Calculated properties

Task: estimate the r²SCAN+rVV10 shifted to the HSE06 gap result for C24H16CoN10Se2 (P-1, No. 2).
Answer: refractive index for 589 nm light polarised at an angle of 29° to the b-axis 1.78, real part of the refractive index at 589 nm with the electric field 36° off the a axis 2.00 and n(589 nm) at 34° from c 2.13

Q: What does r²SCAN+rVV10 give for La2Pt2Bi (P4/mbm, No. 127)?
A: The absorption cross section per unit volume of a small sphere in water from 400 to 700 nm is 15 μm²/μm³ and the absorption cross section per unit volume of a small sphere in water from 700 to 1350 nm is 6.1 μm²/μm³.